SrCa2F6 (strontium calcium fluoride) [I4/mmm], (100) facet, 5.9 Å film by PBEsol → surface formation energy 0.6 J/m2
YScIn2N4 (yttrium scandium indium nitride) [C2/m], (010) facet, 8.4 Å film by PBE → surface formation energy 1.9 J/m2
Y-Ru compound Y3Ru [Pnma], (100) facet, 7.2 Å film by r²SCAN+rVV10 (remark: doubtful: it includes the strain energy of another functional's geometry) → surface formation energy 1.2 J/m2
FeB-type titanium monosilicide(001), 4.9 Å film by PBE (remark: doubtful: it includes the strain energy of another functional's geometry) → surface formation energy 2.3 J/m2
LaAl2Ge2 [P-3m1], (11-20) surface, 6.5 Å film by MACE-MPA-0 (machine-learned potential) → surface formation energy 0.8 J/m2
Ni-Fe compound NiFe [P-6m2], (11-20) facet, 8.6 Å film by PBE (remark: doubtful: it includes the strain energy of another functional's geometry) → surface formation energy 2.5 J/m2
monoclinic hafnium oxide(010) [P21/c], 10.4 Å film by revPBE (remark: doubtful: it includes the strain energy of another functional's geometry) → surface formation energy 2.3 J/m2
Au-Ag compound AuAg3 [P63/mmc], (0001) facet, 9.6 Å film by PW91 (remark: doubtful: it includes the strain energy of another functional's geometry) → surface formation energy 0.7 J/m2
NaCl-type hafnium carbide(001), 9.2 Å film by PBEsol → surface formation energy 2.0 J/m2; vs lab value: HfC (phase not stated): mean surface energy = 1.825 J/m² (1773 K, multiphase equilibrium)
W2MoGe2Si4(100) [Fmm2], 9.2 Å film by r2SCAN → surface formation energy 2.2 J/m2
TaNbP2 [Cm], (010) surface, 5.0 Å film by PBE → surface formation energy 2.7 J/m2
MgAu2TiGe2 (magnesium gold titanium germanide) [R3m], (11-20) facet, 8.6 Å film by RPBE (remark: doubtful: it includes the strain energy of another functional's geometry) → surface formation energy 0.9 J/m2